DFT results

Task: estimate the r2SCAN result for hexagonal TiCo6Si6 (P6/mmm).
Answer: net moment 0.08 μB/atom